DFT results

r²SCAN + transition-state theory with r²SCAN vibrations gives the Ni adatom on NiSi(101) (MnP-type, Si-terminated) (lowest-energy surface reconstruction found within the (1×1) cell) (remark: this method missed its lab check on pure metals' adatoms; may depend on the cell's size; this form of the face wouldn't be stable in equilibrium) a log10 of the defect's own diffusion coefficient in cm²/s at 300 °C (along [010]) of -8.0, a log10 of the surface mass-transport diffusivity δD in cm³/s at 100 °C (along [010], stoichiometric crystal) of -22.1, a log10 of the surface mass-transport diffusivity δD in cm³/s at 300 °C (along [010], stoichiometric crystal) of -18.3 and a log10 of the surface mass-transport diffusivity δD in cm³/s at 400 °C (along [010], stoichiometric crystal) of -17.3.